wurtzite-type Al₀.₇₅Sc₀.₂₅N containing Si at 6.25% of cation sites and charge-balancing cation vacancies at 2.08% of cation sites, (0001)-oriented film at +1% biaxial strain, single Al₃₂Sc₁₂Si₃N₄₈ special quasirandom structure, monodomain / DFT-PBEsol (remark: not checked against measurements) / e33 piezoelectric coefficient 2.69 C/m² / e31 piezoelectric coefficient -0.57 C/m² / e15 piezoelectric coefficient -0.22 C/m² / substrate-clamped piezoelectric coefficient (e31,f) -2.19 C/m²
asymmetric tilt boundary between (6̄ 6 5) and (1 1̄ 3̄) planes of two fcc Cu grains rotated by 34.3° about [110] / DFT-PBEsol (remark: not checked against measurements; may depend on the cell's size) / GB energy 0.82 J/m^2
bare AlN(10-10), C atom (bonded to H, N and C; one of 2 alike) of intact adsorbed pyridine, coverage 1.08 per nm² / r2SCAN ΔSCF on r2SCAN+rVV10 geometries (remark: not checked against measurements; less sure, as electrons probably drifted into a level that the hole pulls down) / core-level C 1s binding-energy shift (relative to C bonded to H, N and C in gaseous pyridine) -0.04 eV / final-state (screening) part of the C 1s shift (relative to C bonded to H, N and C in gaseous pyridine) -1.48 eV
bare cobalt(0001), reaction MoO2Br2 → MoO2Br* + Br*, in-plane cell area 0.84 nm², pressure of the gas 10 Pa / transition-state theory on optB88-vdW//r2SCAN+rVV10 (remark: r2SCAN+rVV10 missed its lab check on sticking probabilities; the adsorbed molecule has a nearly broken bond) / log10 of the site-normalized forward reaction rate in s⁻¹ at 250 °C, treating the reaction as irreversible 4.1
L12 AgPt₃ (Pm3̄m), after r2SCAN structural relaxation / PBEsol + Boltzmann transport with a constant relaxation time (remark: the same calculation in r2SCAN missed its lab check on Hall coefficients for a constant mean free path) / ordinary Hall coefficient R0 in the weak-field limit at 295 K (negative for electron-like carriers) -1.33 ×10⁻¹⁰ m³/C
elementary step CH₃NCH₂* + O* → CH₃NCH* + OH* on Mo(110) / r2SCAN+rVV10//rev-vdW-DF2 (remark: the same calculation in rev-vdW-DF2 missed its lab check; a lower path, on which other bonds change too, may exist) / activation barrier from reactants adsorbed at infinite separation 1.56 eV
non-crystalline In–Ga–Zn oxide with [In]:[Ga]:[Zn] = 10:1:1, In atom (neighbours O at 2.08, 2.08, 2.09, 2.20 and 2.21 Å; nearest metal Zn at 3.02 Å; 4.16 Å from the defect) at an O vacancy (charge +1; the missing O was bonded to 2 Ga and 1 Zn; nearest metals Ga at 1.8 Å, Ga at 1.9 Å, Zn at 2.1 Å, Ga at 3.2 Å and In at 3.5 Å) / DFT-r2SCAN (remark: a learned potential made the glass; it may ionize in a larger cell; this form is never the stable one in HSE06) / s-orbital spin population in the atom's PAW sphere 0.005 electrons / atomic p spin population (PAW sphere) 0.003 electrons / d contribution to the atomic spin moment inside the PAW sphere 0.001 electrons
diamond cubic Si, substitutional beryllium dopant, charge -1, spin 1/2, about C3v symmetry, nucleus: Si with 4 Si at 2.36 to 2.38 Å, 5.77 Å from the atom with the most spin, mean of 3 alike / r2SCAN on HSE06 geometries (remark: probably depends on the cell's size) / net unpaired spin inside the atomic Voronoi polyhedron 0.030 electrons
bare TiN(100) against amorphous SiO₂ terminated by 4.1 OH per nm², initial uptake of tricarbonyl(trimethylenemethane)ruthenium after the inhibitor aniline (100 Pa; a layer with a one-molecule gap in each cell wherever it stays), precursor pressure of 10 Pa / transition-state theory on rev-vdW-DF2//r2SCAN+rVV10 (no better than guessing on published processes) (remark: this method missed its lab check on sticking probabilities; first steps on ideal surfaces, not a film's selectivity; one patch of a glass that a learned potential made; the limits are for a further step that takes 1 s or no time; the reference surface relaxed to a lower form; the slab has a lower form; this approach missed its lab check on selectivity; uptake on TiN(100) is rough) / lower limit of log10 of the uptake rate on TiN(100) over that on SiO₂ at 150 °C -13.6 / lower limit of log10 of the uptake rate on TiN(100) over that on SiO₂ at 250 °C -13.5 / lower limit of log10 of the uptake rate on TiN(100) over that on SiO₂ at 350 °C -13.3 / upper limit of log10 of the uptake rate on TiN(100) over that on SiO₂ at 150 °C -5.4 / upper limit of log10 of the uptake rate on TiN(100) over that on SiO₂ at 250 °C -2.4 / upper limit of log10 of the uptake rate on TiN(100) over that on SiO₂ at 350 °C 0.0
dissociative ionization of gas-phase BF₂I by electron impact to give BFI⁺ + F + 2e⁻ / PBE0-D3(BJ)//ωB97X-D3(BJ) (remark: not checked against measurements) / thermochemical reaction threshold ΔE(0 K) 14.44 eV
aqueous-phase oxidation of the Ge-H bond in the Ge(GeH₃)₃-H cluster model of Ge by the HO₂⁻ anion, oxidation by a one-step mechanism, 1 mol dm⁻³ etchant, 3 explicit water molecules added / PBE0-D3(BJ)/SMD//B3LYP-D4 (remark: this method missed its lab check; the change with temperature is unreliable; ωB97M-V's barriers for Ge and SiGe are far above those from measured etch rates) / base-10 logarithm of the per-bond Eyring rate in s⁻¹ at 80 °C and an etchant concentration of 1 mol L⁻¹ -3.8
Ru (P6₃/mmc), step running along [1̄21̄0] that results from misorientation towards (0001) on the (101̄1) surface, single-height step modelled by the stepped (202̄3) surface without reconstruction, terraces 10.8 Å across ending in two closely spaced planes, edge termination most favoured by PBEsol, whose most undercoordinated atom is 7-coordinate Ru / LDA on rescaled PBEsol geometries (remark: the same calculation in r2SCAN+rVV10 missed its lab check; depends on the convention for the terraces' area, here their perpendicular projection) / formation energy per step-edge period 423 meV / ledge energy per unit length 158.3 meV/Å
amorphous InGaZnO4, O atom (bonded to 1 In and 3 Zn; 3.82 Å from the defect) at an O vacancy (charge +2; the missing O was bonded to 1 In, 1 Ga and 2 Zn; nearest metals Zn at 1.9 Å, Ga at 2.4 Å, Zn at 2.5 Å, In at 2.6 Å and Ga at 3.4 Å) / LAK on r2SCAN geometries (remark: such values missed their lab check; a learned potential made the glass; includes a lasting rearrangement of the glass) / ¹⁷O C_Q -1.56 MHz
bare W(110), reaction Hf(NMe2)4 → C8H23HfN4* + H* (by C-H scission; Hf(NMe2)4 = tetrakis(dimethylamido)hafnium) at a full inhibitor layer of 1,2,4-triazole (bound by triazole → C2H3N3*; 2.7 per nm²), 1.48 nm² cell / r2SCAN+rVV10 (remark: not checked against measurements) / ETS − E(separated reactants) -1.02 eV / Ea from the adsorbed state 0.28 eV / ΔE‡ shift of the TS level by the inhibitor (inhibited − uninhibited, best site on each) 2.59 eV / reaction energy with the products still adsorbed, referenced to the separated reactants -1.61 eV
near-interfacial O_i defect in a SiO₂/Si₃N₄ stack, on the a-Si₃N₄ side, 0.5 Å from interface 1, bonds to Si: 2 at charge +1, 2 at charge -2 / TASK (remark: one site in one model; the defect moves or rebonds away from this site; its depth differs with its charge; the same calculation in HSE06 missed its lab check) / (-1/-2) charge transition level above the VBM of amorphous Si₃N₄ 1.55 eV
interstitial H in amorphous In-Ga-Zn oxide (In:Ga:Zn = 5:1:6), 162-atom sample no. 3 / DD-PBE0 + transition-state theory with r2SCAN prefactors (remark: a learned potential made the glass; the activation energy is too high, to judge by measurements) / log10 of the defect diffusion coefficient in cm²/s for charge state +1 at 100 °C -18.2 / log10 of the defect diffusion coefficient in cm²/s for charge state +1 at 200 °C -14.5 / log10 of the defect diffusion coefficient in cm²/s for charge state +1 at 300 °C -12.2 / log10 of the defect diffusion coefficient in cm²/s for charge state +1 at 400 °C -10.6
intermediate in the gas-phase ligand-exchange reaction HfF₄ + Al(CH₃)₃ → Hf(CH₃)F₃ + Al(CH₃)₂F, 2S+1 = 1, both reactant-side and product-side bonds present / PBE0-D3(BJ)//ωB97X-D3(BJ) (remark: not checked against measurements) / enthalpy relative to the separated reactants at 298 K -90.3 kJ mol⁻¹
one Ir atom on free-standing monolayer 1T-TiS2 with one S vacancy in the upper face, at the transition state for passing through / r2SCAN+rVV10 / signed height from the midplane of the layer, positive above 0.71 Å / Bader charge on the Ir atom -0.09 e / Hirshfeld spin population of Ir, N↑ − N↓ 0.09 μ_B / total spin moment of the cell 2.99 μ_B / shortest iridium–sulfur distance 2.29 Å / shortest iridium–titanium distance 2.44 Å
suspended 4-cation-layer-thick TiO₂ membrane cut parallel to the (110) plane of anatase (I41/amd), no adsorbates / HSE06 on r2SCAN+rVV10 geometries (remark: not checked against measurements; these methods wrongly put other TiO2 phases below rutile) / formation energy from the bulk rutile polymorph (P42/mnm) 748.3 meV per cation / energy of the parent bulk crystal relative to bulk rutile (P42/mnm) -91.7 meV per cation
MoO₂(NH)*-to-MoO(OH)N* conversion on Mo/N-terminated beta-Mo₂N(001) / harmonic transition-state theory on optB88-vdW//rev-vdW-DF2 (remark: the same calculation in rev-vdW-DF2 missed its lab check on barriers) / 200 °C forward rate constant, log10(k/s⁻¹) -5.3 / 300 °C forward rate constant, log10(k/s⁻¹) -2.1 / 400 °C forward rate constant, log10(k/s⁻¹) 0.1 / log10 of the reverse rate constant in s⁻¹ at 300 °C 0.6
gaseous Sc(NH2)2, name: diamidoscandium / CCSD(T)//ωB97X-D3(BJ) (remark: not checked against measurements) / first vertical ionization energy 5.93 eV / first adiabatic ionization energy 5.85 eV / VEA 0.75 eV / EA_adiab 0.82 eV / vertical electron detachment energy of the anion 0.81 eV
unmodified Cu₂O (111) surface, ordered monolayer of the alcohol C10H5F17O (R-OH → RO* + H*, R = 1H,1H,2H,2H-perfluorodecyl, H* on a surface anion), 3.23 molecules/nm², 1 per cell / optB88-vdW on rev-vdW-DF2 geometries (remark: this kind of calculation missed its lab check; such changes were mostly too negative; a non-stoichiometric surface may be more stable; protons moved, so the layer isn't quite the equation's product; includes a rearrangement of the surface) / work function shift relative to the uncoated surface, from the vacuum potential step in the absence of band bending -0.52 eV
hydrogenated amorphous silicon, with 10% H (modelled as H12Si108), reaction Si-H + H2 → Si-H + H2 of one molecule with one Si-H bond, mean over 3 typical bonds / PBE0-D3(BJ) on r2SCAN+rVV10 geometries (remark: barely checked against measurements; a learned potential made the glass; probably about 0.2 eV too low, to judge by coupled cluster on molecules) / activation energy Ea from the lowest-energy pre-reaction state at the bond 2.36 eV
extra Mg atom in OSG (SiCOH) with a CH3:Si ratio of 1:3, q = +2, mean over supercells / HSE06 on r2SCAN geometries (remark: not checked against measurements; the glass is a bond-switching model) / overall barrier to travel 10 Å from the most stable position 1.71 eV